{"compound": "CsCrAs2S7", "space_group": "C2", "system": "on the lattice of CsCrP2S7", "method": "HSE06 hybrid DFT", "largest atomic spin magnetic moment [Bohr magnetons]": 2.912}
{"compound": "CoOF", "space_group": "P41212", "system": "spins up-up-down-down", "method": "HSE06 hybrid DFT", "largest atomic spin magnetic moment [Bohr magnetons]": 1.758, "energy relative to the state initialized with parallel spins [meV per Co atom]": -18.93}
{"compound": "TaNi7", "space_group": "Fm-3m", "method": "PBEsol+SOC", "remark": "doubtful", "largest atomic spin magnetic moment [Bohr magnetons]": 0.243}
{"compound": "Cr2Ga2SeS5", "space_group": "Cm", "system": "spins ferromagnetic", "method": "LDA+U", "largest atomic spin magnetic moment [Bohr magnetons]": 2.937}